First-principles data

Task: estimate the rev-vdW-DF2 result for a bilayer of WSSe (Se-W-S from the bottom) on MoSSe (Se-Mo-S from the bottom) in AbA BcB stacking (anion positions in capital letters, lowest plane first, strained to remove the lattice mismatch) (remark: not checked against measurements).
Answer: ΔV (top vacuum − bottom vacuum) -1388.4 mV, rigid-layer shear (C) mode frequency 16.6 cm-1 and layer-breathing phonon frequency with the layers treated as rigid 30.2 cm-1

Q: What does rev-vdW-DF2 give for CH₃C(C)C(CH)CH₃* dissociation to CH₃C(C)C(C)CH₃* + H* at the (0001) surface of ruthenium?
A: The TS C···H distance (bond cleavage) is 1.59 Å, the ν‡ (magnitude of the imaginary frequency, fixed slab) is 814 cm-1, the net atomic Bader charges summed over the adsorbate in the transition state is -0.90 e and the ZPE difference between transition state and initial state is -0.11 eV.

Task: estimate the harmonic transition-state theory on RPBE//rev-vdW-DF2 result for NCH₂CHN(a) → CH₂CHN(a) + N(a) on NiAl(110)-Al/Ni.
Answer: log10 k_fwd (s⁻¹) at 200 °C 0.0, log10 k_fwd (s⁻¹) at 300 °C 2.4, log10 k_fwd (s⁻¹) at 400 °C 4.1 and lg(k_rev/s⁻¹) at 300 °C, site-normalised, unit coverages 3.8

Q: What does transition-state theory on rev-vdW-DF2//r2SCAN+rVV10 give for the reaction OH* + aniline → NHPh* + H2O on hydroxylated wurtzite ZnO(0001), with 5.6 bridging OH per nm² (1.08 nm² cell, gas at 10 Pa) (remark: this method missed its lab check on sticking probabilities; includes a rearrangement of the surface; no saddle was found; the polar slab has an unscreened field)?
A: The base-10 logarithm of the per-site net rate in s⁻¹ at 150 °C, assuming no competing reactions is 2.9, the base-10 logarithm of the per-site net rate in s⁻¹ at 250 °C, assuming no competing reactions is 3.4, the base-10 logarithm of the per-site net rate in s⁻¹ at 350 °C, assuming no competing reactions is 3.2 and the base-10 logarithm of the per-site net rate in s⁻¹ at 450 °C, assuming no competing reactions is 3.1.

Q: What does r2SCAN with HSE06 band edges give for N on O's site in ZrO2 in Pca21 (on the 4a site with 3 Zr + 1 O neighbours at a mean 2.23 Å) (remark: this method missed its lab check on levels)?
A: The zero-phonon line for electron capture in charge state 0 is 3.29 eV, the structural relaxation energy after a defect of charge 0 captures an electron is 1.02 eV, the avg. phonon energy (e⁻ capture at q = 0) is 55 meV, the lower limit on the Huang–Rhys factor for electron capture by a center of charge 0 is 18.5, the classical barrier for nonradiative electron capture in the 0 charge state is 1.25 eV and the full width at half maximum of the emission band at 300 K for electron capture at charge 0 is 0.63 eV.

Q: What does r2SCAN-D4//ωB97X-D3(BJ) give for gaseous SbBr2(NH2) (name: amidodibromoantimony) (remark: not checked against measurements)?
A: The vertical ionization energy is 9.41 eV, the adiabatic ionisation energy is 8.97 eV, the EA_v is 0.40 eV, the adiabatic electron affinity (AEA) is 1.87 eV and the VDE (anion) is 2.84 eV.

Q: What does optB88-vdW//rev-vdW-DF2 give for CH₃OH on the Co/Si-terminated (110) surface of CoSi₂ (remark: the same calculation in rev-vdW-DF2 missed its lab check)?
A: The adsorbate binding energy (negative = attractive) is -0.72 eV and the formation energy (gas-phase references: CH₄, H₂O, H₂) is 0.43 eV.

Task: estimate the CCSD(T)//ωB97X-D3(BJ) result for the gas-phase ion-pair formation e⁻ + HMe-amd → CH3NHCNCH3⁺ + CH3⁻ + e⁻ (parent molecule: N,N'-dimethylacetamidine) (remark: not checked against measurements).
Answer: thermochemical threshold E_th(0 K) 9.45 eV

Q: What does LDA give for (Al, H) co-doped anatase TiO₂ (2 Al_Ti + 2 H_i in 8 f.u.) (lowest-energy configuration found, relaxed to zero stress, space group P21, parent anatase axes with a ≤ b, single domain at 0 K and constant strain) (remark: the same calculation in r2SCAN+rVV10 missed its lab check)?
A: The effective k value along b over ±1 MV/cm is 32.1, the induced dipole moment per unit volume along b at 1 MV/cm (dielectrically stiffer sense) is 2.75 μC/cm², the energy-storage density W at E = 1 MV/cm (E ∥ b, stiffer polarity) is 1.37 J/cm³, the induced polarization ΔP at E = 1 MV/cm in the more polarizable sense of b is 2.76 μC/cm² and the energy storage density at 1 MV/cm along b, in the softer direction is 1.38 J/cm³.

Q: What does PBEsol on r2SCAN geometries give for Al on Ta's site in amorphous TaN (mean over sites) (remark: not checked against measurements; a learned potential made the glass; some hops don't start from their lowest state; sites were chosen for an easy hop of the host's atom)?
A: The attractive interaction energy with a neighbouring Ta vacancy (negative if repulsive) is 0.24 eV and the vacancy-hop activation energy relative to Ta self-diffusion (migration barrier difference minus binding energy) is -1.72 eV.

Task: estimate the r2SCAN+rVV10 result for TaCl5 adsorbed on a full inhibitor layer of butanethiol (bound by BuSH → C4H9S* + ½ H2; 6.1 per nm²) on clean Cu(111) (supercell area of 1.48 nm²).
Answer: shortest tantalum–hydrogen distance, from the molecule to an inhibitor 2.75 Å, h(Ta) of the precursor above the uppermost heavy atom of the unperturbed layer 3.5 Å and net Bader charge of the adsorbed molecule -0.27 e

Q: What does r2SCAN with semicore states give for an O atom (bonded to 1 In, 1 Ga and 2 Zn at 1.93 to 2.20 Å) in InGaZnO₄ quenched into the amorphous state at 270 K ps⁻¹ (pristine, quenched model 7) (remark: such values missed their lab check; a learned potential made the glass)?
A: The C_Q(¹⁷O) is 4.31 MHz.

Task: estimate the PBE0-D3(BJ)//ωB97X-D3(BJ) result for the gas-phase dissociation GaH2Ph → GaHPh + H (remark: not checked against measurements).
Answer: BDE at 0 K 3.32 eV

Task: estimate the r2SCAN on HSE06 geometries result for an aluminum–nitrogen defect pair (Al_Hf–N_O) in monoclinic hafnium oxide in P2₁/c, no. 14 (charge +3, spin 1/2, on the O site with 3 Hf at a mean 2.08 Å, about C1 symmetry, nucleus: Hf with 7 O at 2.02 to 2.38 Å, 3.36 Å from the atom with the most spin).
Answer: Voronoi atomic spin population ρ 0.005 electrons

Task: estimate the HSE06 + transition-state theory with a kT/h prefactor result for a Ge dangling bond (backed by three Ge) near the interface of GeO2 on Ge(001) (1.5 Å into the Ge from interface 2, total charge 0, reaction: Ge-H → H in one of that atom's back bonds) (remark: one path at one site in one model; the bonds that change differ from those named; not checked against measurements).
Answer: base-10 logarithm of the zero-point-corrected forward rate in s⁻¹ at 125 °C -0.2, base-10 logarithm of the zero-point-corrected forward rate in s⁻¹ at 400 °C 5.4, log10 k_r (s⁻¹, ZPE-corrected, T = 125 °C) 7.9 and log10 k_r (s⁻¹, ZPE-corrected, T = 400 °C) 10.2

Q: What does r2SCAN give for wurtzite ZnO with Se on 2.08% of the anion sites (stress-free, Zn48O47Se cell) (remark: not checked against measurements)?
A: The k_t² is 7.6 %.

Task: estimate the RPBE + dilute-defect thermodynamics result for an aluminum vacancy (V_Al) in Al₃Lu in Pm3̄m, no. 221 (remark: the same calculation in r2SCAN missed its lab check on diffusion in compounds).
Answer: apparent defect formation energy at 300 °C, stoichiometric composition 1.12 eV, Arrhenius formation energy at 300 °C in Al-rich material (0.2 at.% excess Al) 1.46 eV and Arrhenius formation energy at 300 °C in Lu-rich material (0.2 at.% excess Lu) 0.64 eV

Task: estimate the transition-state theory on r2SCAN+rVV10 result for the reaction [C2H5S]* + HfCl4 → Cl* + [C2H5S]HfCl3 at a full inhibitor layer of ethanethiol (bound by EtSH → C2H5S* + ½ H2; 6.1 per nm²) on clean W(110) (in-plane cell area 1.48 nm², pressure of the gas 10 Pa) (remark: not checked against measurements; from a constrained structure, not a true saddle; the top may be a constrained point on the way into the layer; with estimated vibrations).
Answer: log10 of the frequency factor for reaction of the adsorbed molecule in s⁻¹ at 250 °C 11.3 and decadic logarithm of the rate coefficient in s⁻¹ for reaction out of the adsorbed state at 250 °C -4.8

Q: What does HSE06-D3(BJ)//r2SCAN+rVV10 give for the reaction Pb (adatom) + Si (top layer) → Pb (top layer) + Si (adatom) (an adatom's exchange into the top layer) on clean Si(001)-2×1, strained by −3.0% in its plane (2.22 nm² cell) (remark: not checked against measurements)?
A: The reaction energy is 0.46 eV.

Q: What does TASK give for an N vacancy near the Si₃N₄/polar-Al₀.₂₅Ga₀.₇₅N interfaces (3.3 Å deep in Al₀.₂₅Ga₀.₇₅N from interface 2, the N-polar (0001̄) face of Al₀.₂₅Ga₀.₇₅N in contact with Si₃N₄, coordinated by 1 Al and 3 Ga) (remark: one site in one model; not converged with the cell's size; the same calculation in HSE06 missed its lab check)?
A: The U_eff = E(q+1) + E(q−1) − 2E(q) at q = +2 is -0.05 eV.

Q: What does r2SCAN give for an interstitial hydrogen atom (Hᵢ) in palladium silicide in P6̄2m, no. 189 (another low-lying interstitial site, hydrogen adjacent to 3 palladium and 1 silicon atoms, 1.66 Å from the nearest palladium position in the perfect crystal)?
A: The QTAIM atomic charge q(H) is -0.12 e and the H Bader volume is 3.3 Å³.

Task: estimate the LAK on r2SCAN geometries result for an O atom (bonded to 3 In; 3.25 Å from the defect) at interstitial H (charge -1; as H on metal; nearest metals In at 1.8 Å, Ga at 1.8 Å, In at 3.1 Å, Ga at 3.1 Å and In at 3.4 Å) in amorphous indium gallium zinc oxide with an atomic ratio of In:Ga:Zn = 3:1:1 (remark: such values missed their lab check; a learned potential made the glass; usually not the lowest form at this charge).
Answer: C_Q(¹⁷O) 5.21 MHz

Task: estimate the LDA result for anatase TiO2 with 1 Ca for Ti and 1 O vacancy in 16 formula units (lowest arrangement found, stress-free, space group Pm) (remark: not checked against measurements; functionals give different space groups).
Answer: computed energy band gap 2.24 eV

Q: What does rev-vdW-DF2//r2SCAN+rVV10 give for the etch reaction LiF(s) + HCl(g) → LiCl(g) + HF(g) of bulk solid LiF in Fm-3m (remark: only r2SCAN+rVV10 has a lab check's verdict)?
A: The overall reaction energy per removed atom is 2.45 eV.